Calculated properties

Compound, Case, Method, Remark, Nuclear quadrupole coupling constant C_Q of ⁷¹Ga [MHz]
underdense amorphous InGaZnO4 of density 5.53 g/cm³, "Ga atom (bonded to 4 O; 3.67 Å from the defect) at interstitial H (charge -1; as H on metal; nearest metals Zn at 1.6 Å, Zn at 1.7 Å, In at 3.2 Å, In at 3.4 Å and Zn at 3.4 Å)", LAK on r²SCAN geometries, such values missed their lab check; a learned potential made the glass; usually not the lowest form at this charge, -22.9